Calculated properties

According to r2SCAN, monoclinic Ca3Pa2ZrN6 [C2/m] has an average QTAIM atomic volume of Ca of 12.4 Å³, an average QTAIM atomic volume of Pa of 17.0 Å³, an average QTAIM atomic volume of Zr of 12.3 Å³ and an average QTAIM atomic volume of N of 15.4 Å³.

According to r2SCAN, hexagonal Au3Bi [P63/mmc] has a NN Au–Au separation of 2.86 Å and a shortest Au–Bi distance of 3.03 Å.

According to r2SCAN+rVV10, Rb3TiSe3 [C2/m] has a ΔHf of -1.41 eV per atom.

At the HSE06 level, BaLaAuO3 [Cmcm] shows a calculated band-gap energy of 3.52 eV.

At the r2SCAN+U level, monoclinic CeYAc2O6 [P21/c] shows a magnetic moment at the Ce site of 0.93 μB.

At the r2SCAN level, hexagonal Pr2Zn6Ge3 [P-62m] shows a 450 nm reflectance of 61 %, a 550 nm reflectance of 61 %, a 633 nm reflectance of 60 % and a 650 nm reflectance of 60 %.

According to r2SCAN, orthorhombic Sc3RhGaAl2Si2 [Amm2] has a density of states at the Fermi level of 0.30 per eV per atom.

At the r2SCAN level, tetragonal BaPr2CoS5 [I4/mcm] shows a shear modulus of 36.5 GPa, a Young's modulus (Y) of 92.3 GPa, a Poisson coefficient of 0.27, a crystal density of 4.97 g/cm^3, a bulk modulus of elasticity of 65.7 GPa and an A^U of 0.07.

At the r2SCAN+rVV10 level, rhombohedral CaZrSb2 [R-3m] shows an ε2 at 3 eV excluding the intraband (Drude) term of 11 and an ε2 at 5 eV excluding the intraband (Drude) term of 7.9.

According to r2SCAN+rVV10, C10H8N4O2 [P21/c] has a valence-band separation Ev1 − Ev2 of 0.00 eV.

At the r2SCAN level, monoclinic NaTiO(AsO4) [P21/c] shows a C11 of 117 GPa, a C12 of 57.9 GPa, a C13 of 46.4 GPa, a C22 of 213 GPa, a C23 of 58.8 GPa and a C33 of 164 GPa.

At the r2SCAN shifted to the HSE06 gap level, monoclinic TlH2F3 [C2/c] shows a RI (λ = 589 nm, ⊥ ab plane) of 1.66, a refractive index along the b axis at 589 nm of 1.68 and a real part of the refractive index for E ∥ a at 589 nm of 1.69.

At the r2SCAN+rVV10 level, monoclinic Cs3Nd2BiSe6 [C2/m] shows an electron effective mass m* of 0.62 m_e.

At the r2SCAN level, orthorhombic PrMgRh [Pnma] shows a wavelength of the reflectance dip of 700 nm and a reflectivity at the dip wavelength of 52 %.

According to r2SCAN, orthorhombic Sr2ScAlS5 [Cmc21] has a shear modulus of 29.7 GPa, a Young's modulus (Y) of 74.7 GPa, a Poisson coefficient of 0.26, a crystal density of 3.28 g/cm^3, a bulk modulus of elasticity of 50.9 GPa and an A^U of 0.75.

At the r2SCAN+rVV10 level, cubic Cs2KZrCl6 [Fm-3m] shows a zz component of the Cl electric-field-gradient tensor in its principal axis system of 4.25 ×10²¹ V/m², an EFG asymmetry parameter η at the Cl site of 0.40, a Cl quadrupolar coupling constant CQ (absolute value) of 8.40 MHz and a frequency of the uppermost Cl NQR line of 4.31 MHz.

According to r2SCAN, monoclinic PIO4 [C2/c] has a conduction-band effective mass at 15° from [10−1] of 0.62 m_e, a conduction-band effective mass at 15° from [101] of 2.8 m_e and an electron m* (∥ b) of 2.9 m_e.

According to r2SCAN+rVV10, monoclinic RbTlHg2Br6 [C2/c] has an occupied Hg 5d band center relative to the valence band maximum of -5.64 eV, a Br 4p orbital occupancy per atom of 5.5 and an occupied Br 4p band center relative to the valence band maximum of -1.33 eV.

At the r2SCAN level, tetragonal TaNbSi2As2 [P4mm] shows a Ta 5d orbital occupancy per atom of 4.2, a barycentre of the filled part of the Ta 5d band referenced to the Fermi energy of -3.28 eV, a Nb 4d orbital occupancy per atom of 4.5, a barycentre of the filled part of the Nb 4d band referenced to the Fermi energy of -3.11 eV, a Si 3p orbital occupancy per atom of 2.8 and an As 4s orbital occupancy per atom of 1.6.

According to r2SCAN, monoclinic YMg11Rh [C2/m] has a free-carrier plasma energy without interband screening of 4.20 eV, a lowest principal unscreened plasma frequency of 4.09 eV, an energy of the lowest-lying plasmon of 11.29 eV, a plasmonic quality factor −ε1/ε2 at 633 nm of 0.60, a solar energy absorption of an opaque layer of 28 % and a fraction of daylight transmitted by a 10-nm-thick film of 23 %.

According to r2SCAN shifted to the HSE06 gap, tetragonal Na2BaTiO4 [I-42m] has a n∞ of 1.81, a high-frequency dielectric constant of 3.27, a n(589 nm) of 1.84, a long-wavelength birefringence of 0.011, a 589 nm birefringence of 0.010 and a V-number of 36.

At the r2SCAN level, tetragonal Sr2CuNSe [P4/mmm] shows a shortest Cu–N distance of 1.89 Å, a shortest Sr–N distance of 2.65 Å and a shortest Sr–Se distance of 3.25 Å.

According to r2SCAN, orthorhombic La3Sn2Ge2 [Immm] has a free-carrier plasma energy without interband screening of 2.59 eV, a lowest principal unscreened plasma frequency of 1.83 eV, an energy of the lowest-lying plasmon of 12.90 eV, a solar energy absorption of an opaque layer of 49 %, a fraction of daylight transmitted by a 10-nm-thick film of 30 % and a spectral width of the hyperbolic regime of 0.00 eV.

According to r2SCAN, Co2NiSi [I-4m2] has a worst-axis ρ0λ of 9.60 ×10⁻¹⁶ Ω m² and a degree of spin polarization of the current of 64 %.

At the r2SCAN+rVV10 level, triclinic C6H18N4O7S2 [P-1] shows a DOS effective mass md* of the conduction band of 9.8 m_e, a Nc at 300 K of 7.7e+20 cm^-3, an energy separation to the next conduction band of 0.00 eV, an effective mass (holes) of 35 m_e, a hole DOS effective mass of 14 m_e and a Nv at 300 K of 1.3e+21 cm^-3.

According to r2SCAN+rVV10, monoclinic C10H12CuN4O4 [P21/c] has a magnetic moment of 0.00 μB/atom.

According to r2SCAN+rVV10, monoclinic Y6InAs2Se3 [C2/m] has a zz component of the In electric-field-gradient tensor in its principal axis system of 12.9 ×10²¹ V/m², an EFG asymmetry parameter η at the In site of 0.26, an In quadrupolar coupling constant CQ (absolute value) of 241 MHz, a frequency of the uppermost In NQR line of 40.0 MHz, a zz component of the As electric-field-gradient tensor in its principal axis system of 1.91 ×10²¹ V/m² and an EFG asymmetry parameter η at the As site of 0.23.

According to r2SCAN, Li4UPu3Se8 [R-3m] has a magnitude of ms(U) with SOC of 2.39 μB, a magnitude of ms(Pu) with SOC of 4.70 μB and a net spin moment with SOC of 17.45 μB per formula unit.

According to r2SCAN+rVV10, Ca2AcPaSb4 [P2/m] has a DOS effective mass md* of the conduction band of 0.86 m_e, a Nc at 300 K of 2e+19 cm^-3, an energy separation to the next conduction band of 0.01 eV, an effective mass (holes) of 0.46 m_e, a hole DOS effective mass of 0.71 m_e and a Nv at 300 K of 1.5e+19 cm^-3.

According to r2SCAN+rVV10, monoclinic Rb3YPu2S6 [C2/m] has a S 3p orbital occupancy per atom of 4.8 and an occupied S 3p band center relative to the valence band maximum of -2.75 eV.

At the r2SCAN level, cubic Zr6Zn23 [Fm-3m] shows a plasma energy of 2.48 eV, a √⟨v_F²⟩ of 2.87 ×10⁵ m/s and a ρ·λ of 26.4 ×10⁻¹⁶ Ω m².

At the r2SCAN level, orthorhombic LaNiZn [Pnma] shows an absorption cross section per unit volume of a small sphere in water from 400 to 700 nm of 15 μm²/μm³ and an absorption cross section per unit volume of a small sphere in water from 700 to 1350 nm of 5.2 μm²/μm³.